Simulation summary

crystal & system & theory & remark & energy to desorb the gaseous product [eV] \\
\hline
OH-covered SiO2 (101) surface (α-cristobalite model) with 4.9 (Si-O)3Si-OH groups per nm² & etch step (*O)3Si(OH) + HF(g) + HF(g) → (*O)2SiF(OH) + *OH + HF(g) (HF breaking the Si-O back bond, with a second HF as the proton's relay), periodic surface cell, 1.63 nm² in area & ωB97M-V//r2SCAN+rVV10 & not checked against measurements; a better way to the gas may need less & 0.54 \\